With r2SCAN, we obtain for Zn2Au4CuSc (R-3m) a wavelength (dip in reflectance) of 480 nm and a reflectance (dip in reflectance) of 52 %.